crystal	case	method	bond length r(H–Si) in the defect centre [Å]	mean O–Si distance (defect O to 2 Si neighbours) [Å]
sinoite (disilicon dinitride oxide)	defect pair of oxygen on the nitrogen site and interstitial hydrogen, C1 geometry, q = 0	HSE06 at r2SCAN's lattice	1.460	1.633